{"compound": "TbNbO4", "space_group": "P2/c", "method": "r2SCAN meta-GGA", "E [GPa]": 186}
{"compound": "ordered AgIn₀.₅Ga₀.₅Te₂", "space_group": "No. 82", "system": "temperature: 900, bands: hse06, carriers: electrons, doping: 19", "method": "strained cells' stresses (r2SCAN+rVV10)", "longitudinal elastic constant cl (input to AMSET) [GPa]": 67}